Simulation summary

Ga₉In₂Mg [P4/mmm, No. 123], In-site Ge (GeIn), 1 in every 8 substituted by DFT-PBEsol -> density of states within about 0.4 eV of the Fermi level 0.381 states/eV per atom
Al₂Co₂NiPt [P4mm, No. 99], (110)-oriented surface, slab thickness = 5.9 Å by DFT (r2SCAN) -> surface energy 2.0 J/m2
AuBPd₃Y [P6/mmm, No. 191], Y-site Lu (LuY) (18-fold site), 1 in every 6 substituted by r²SCAN+SOC (remark: doubtful: it includes the strain energy of another functional's geometry) -> substitution energy 0.2 eV
Pb2CdO2I2 [C2/m], sheet, 2 layers by r²SCAN+rVV10 -> electron effective mass 0.35 m_e
In₂OSc₆ [Fm3̄m, No. 225], neutral In interstitial (Inᵢ), 36-site supercell by DFT (LDA) -> density of states within about 0.4 eV of the Fermi level 1.036 states/eV per atom
La4Zn3Si5 [P-6m2], In substituting for Zn (site 2 of 2), 1 in 9 by DFT (r2SCAN) -> density of states within about 0.4 eV of the Fermi level 0.404 states/eV per atom
GeI₃In [Cmcm, No. 63], neutral missing I atom (VI) (site 2 of 2), 30-atom supercell, elemental reference states by DFT-PBEsol (remark: doubtful) -> formation energy 2.4 eV
Fe₂Ni₃Pt₄ [C2/m, No. 12] by DFT-PBEsol -> lattice constant a 8.191 Å, lattice constant b 3.755 Å, lattice constant c 7.847 Å, density 15.35 g/cm³, mean distance to the nearest neighbour 2.564 Å, β of the conventional cell 106.7 °
GdIr2Si2 [I4/mmm], Ga substituting for Si, 1 in 10 by hybrid DFT (HSE06) (remark: not the ground state) -> density of states within about 0.4 eV of the Fermi level 0.236 states/eV per atom, spin polarisation near the Fermi level 4.45 %, net spin moment of the cell 35.48 μB, largest spin moment on one atom 7.091 μB
PdTe [R3m, No. 160], (112̄0)-oriented surface, slab thickness = 11.0 Å by DFT (r2SCAN) -> mean distance to the nearest neighbour 2.662 Å, distance between the film's outermost nuclei 9.547 Å, shortest distance between two atoms 2.633 Å
CuLaO₈W₂ [P1̄, No. 2], O-site N (NO) (site 7 of 8), 1 in every 16 substituted by hybrid DFT (HSE06) -> lattice constant a 7.160 Å, lattice constant b 7.399 Å, lattice constant c 7.629 Å, mean distance from the doped site to its nearest neighbour 1.761 Å, change in volume per atom -1.111 %
Ga₂MgY₂ [P4/mbm, No. 127], neutral missing Mg atom (VMg), 30-atom supercell, elemental reference states by hybrid DFT (HSE06) (remark: doubtful: it includes the strain energy of another functional's geometry) -> formation energy 2.1 eV
As₂P₆Sc₃Y₅ [R3̄m, No. 166] by PET-OMAD-S (machine-learned potential) -> volume 21 Å³/atom
Ga₆Ni₅ [C2/m, No. 12], neutral missing Ni atom (VNi) (site 2 of 3), 33-site supercell by DFT-PBEsol (remark: doubtful: it relaxed to a cell whose proportions differ from the given one's by over 8%) -> density of states within about 0.4 eV of the Fermi level 0.420 states/eV per atom
Ca₅Ir₃O₁₂ [P6̄2m, No. 189] by DFT (LDA) -> density of states within about 0.4 eV of the Fermi level 0.542 states/eV per atom
Rb2FeI4 [P21], neutral I vacancy (site 3 of 4), 28-atom cell, from the pure elements by DFT (r2SCAN) -> formation energy 2.5 eV
NiSi₂Ti [P4/nmm, No. 129], (100)-oriented surface, slab thickness = 10.7 Å by r²SCAN+rVV10 -> density of states within about 0.2 eV of the Fermi level 0.659 states/eV per atom
AlBBi₂Ga₄N₄ [Cm, No. 8] by DFT (r2SCAN) -> density 6.583 g/cm³, mean distance to the nearest neighbour 1.938 Å, lattice constant a 6.463 Å, lattice constant b 10.38 Å, lattice constant c 6.696 Å, β of the conventional cell 117.4 °
Hf₂S₅SeSn [P3m1, No. 156], Se-site P (PSe), 1 in every 4 substituted by MACE-MPA-0+D3(BJ) (machine-learned potential) -> substitution energy 1.8 eV
AgCo2NiF8 [Cmmm], (100) surface, 9.9 Å film by DFT-PBEsol (remark: not the ground state) -> magnetic moment 0.8 μB/atom
AlGa₂Zr₆, (101̄0) surface slab, ≈13-Å-thick layer, indices in the ordered crystal's lattice basis by WC -> density of states within about 0.2 eV of the Fermi level 1.426 states/eV per atom
Ag₂O₄P [Fddd, No. 70], (001)-oriented surface, slab thickness = 8.9 Å by hybrid DFT (HSE06) (remark: doubtful: it includes the strain energy of another functional's geometry) -> surface energy 0.7 J/m2
Sc2AlN3 [C2/m] by MACE-MPA-0 (machine-learned potential) -> formation energy -1.7 eV/atom
Nb₄RuV [Cmmm, No. 65] by DFT (r2SCAN) -> formation energy -0.2 eV/atom